DFT results

At the LAK on r2SCAN geometries level, a Zn atom (bonded to 4 O; 3.68 Å from the defect) at an O vacancy (charge 0; the missing O was bonded to 1 In, 1 Ga and 1 Zn; nearest metals Ga at 1.6 Å, In at 2.4 Å, Zn at 2.5 Å, Zn at 2.8 Å and In at 3.0 Å) in amorphous InGaZnO4 (cooled at 270 K/ps) (remark: such values missed their lab check; a learned potential made the glass; it may ionize in a larger cell) shows a ⁶⁷Zn NQCC (C_Q) of 19.3 MHz.